Computed values

When an O atom (bonded to 1 Ga and 2 Zn; 3.07 Å from the defect) at an O vacancy (charge 0; the missing O was bonded to 1 Ga and 3 Zn; nearest metals Ga at 1.6 Å, Zn at 1.7 Å, Zn at 2.5 Å, Zn at 2.6 Å and Zn at 3.7 Å) in amorphous InGaZnO4 of low density (5.24 g/cm³) is calculated with LAK on r2SCAN geometries (remark: such values missed their lab check; a learned potential made the glass), the quadrupole coupling C_Q of ¹⁷O is 5.02 MHz.
When an O atom (bonded to 2 Ga and 1 Zn; 3.45 Å from the defect) at interstitial H (charge -1; as H on metal; nearest metals Ga at 1.6 Å, Ga at 2.4 Å, In at 2.4 Å, Zn at 2.5 Å and Zn at 3.2 Å) in In-Ga-Zn oxide (amorphous, 1:1:2 metal atomic ratio) is calculated with DFT-r2SCAN (remark: such values missed their lab check; a learned potential made the glass; usually not the lowest form at this charge), the quadrupole coupling C_Q of ¹⁷O is 5.81 MHz and the field-gradient asymmetry η is 0.40.
We ran HSE06 on r2SCAN geometries on an O atom (bonded to 1 Ga and 2 Zn; 1.74 Å from the defect) at interstitial H (charge -1; as a hydroxyl; nearest metals Ga at 2.3 Å, Ga at 2.4 Å, Zn at 2.6 Å, Zn at 2.6 Å and Zn at 2.6 Å) in In-Ga-Zn oxide (amorphous, 2:1:1 metal atomic ratio) (remark: such values missed their lab check; a learned potential made the glass; it may ionize in a larger cell; metals trap two of the electrons, and in HSE06 such forms are almost never as stable as charge +1) and found that its quadrupole coupling C_Q of ¹⁷O is -4.69 MHz.
We ran DFT-r2SCAN on an O atom (neighbours Ga at 1.85 Å (which has 3 O), Zn at 1.95 Å (4 O), In at 2.06 Å (6 O); 3.23 Å from the defect) at an O vacancy (charge 0; the missing O was bonded to 3 Ga; nearest metals Ga at 1.4 Å, Ga at 1.6 Å, Ga at 2.1 Å, Ga at 2.8 Å and Ga at 3.4 Å) in amorphous In-Ga-Zn oxide (In:Ga:Zn = 1:4:1) (remark: such values missed their lab check; a learned potential made the glass) and found that its quadrupole coupling C_Q of ¹⁷O is 5.20 MHz and its field-gradient asymmetry η is 0.63.
We ran LAK on r2SCAN geometries on an O atom (bonded to 1 In and 3 Zn at 1.96 to 2.08 Å) in amorphous In-Zn oxide (In:Zn = 1:3) (defect-free, quenched sample 1) (remark: such values missed their lab check; a learned potential made the glass) and found that its quadrupole coupling C_Q of ¹⁷O is 2.67 MHz.
We ran DFT-r2SCAN on an O atom (bonded to 2 In and 1 Ga; 3.21 Å from the defect) at an O vacancy (charge +2; the missing O was bonded to 2 In and 1 Ga; nearest metals Ga at 2.5 Å, In at 2.5 Å, In at 2.6 Å, Ga at 2.7 Å and In at 3.4 Å) in amorphous InGaO_x (In/Ga = 1/1) (remark: such values missed their lab check; a learned potential made the glass) and found that its quadrupole coupling C_Q of ¹⁷O is 6.03 MHz and its field-gradient asymmetry η is 0.47.
We ran LAK on r2SCAN geometries on an O atom (bonded to 4 In; 3.46 Å from the defect) at interstitial H (charge +1; as a hydroxyl; nearest metals In at 2.6 Å, In at 2.6 Å, Ga at 2.8 Å, In at 2.8 Å and In at 3.2 Å) in amorphous InGaO_x (In/Ga = 3/1) (remark: such values missed their lab check; a learned potential made the glass; includes a lasting rearrangement of the glass) and found that its quadrupole coupling C_Q of ¹⁷O is 1.79 MHz.
When an O atom (neighbours Ga at 1.88 Å (which has 3 O), Zn at 1.96 Å (4 O), In at 2.24 Å (5 O), Zn at 2.31 Å (4 O); 2.24 Å from the defect) at an O vacancy (charge 0; the missing O was bonded to 2 In, 1 Ga and 1 Zn; nearest metals Ga at 1.5 Å, In at 1.9 Å, Zn at 2.0 Å, In at 2.6 Å and Ga at 3.0 Å) in amorphous In-Ga-Zn oxide (In:Ga:Zn = 3:1:2) is calculated with HSE06 on r2SCAN geometries (remark: such values missed their lab check; a learned potential made the glass), the quadrupole coupling C_Q of ¹⁷O is -3.14 MHz and the field-gradient asymmetry η is 0.78.
We ran DFT-r2SCAN on an O atom (bonded to 2 Ga and 1 Zn; 2.53 Å from the defect) at interstitial H (charge -1; as a hydroxyl; nearest metals Ga at 2.4 Å, Ga at 2.5 Å, In at 2.6 Å, Zn at 3.0 Å and In at 3.1 Å) in In-Ga-Zn oxide (amorphous, 5:1:3 metal atomic ratio) (remark: such values missed their lab check; a learned potential made the glass; it may ionize in a larger cell; metals trap two of the electrons, and in HSE06 such forms are almost never as stable as charge +1; includes a lasting rearrangement of the glass) and found that its quadrupole coupling C_Q of ¹⁷O is 3.93 MHz and its field-gradient asymmetry η is 0.44.
We ran LAK on r2SCAN geometries on an O atom (of a hydroxyl; neighbours Zn at 1.97 Å (which has 4 O), Ga at 2.07 Å (5 O), Ga at 2.11 Å (5 O); H at 0.978 Å; 0.98 Å from the defect) at an O vacancy holding two H (charge +2; as one H on metal and a hydroxyl; the missing O was bonded to 1 In and 3 Zn; nearest metals In at 2.0 Å, Zn at 2.1 Å, Zn at 2.3 Å, Zn at 2.8 Å and Zn at 3.1 Å) in In-Ga-Zn oxide (amorphous, 3:1:1 metal atomic ratio) (remark: such values missed their lab check; a learned potential made the glass) and found that its quadrupole coupling C_Q of ¹⁷O is -6.36 MHz and its field-gradient asymmetry η is 0.41.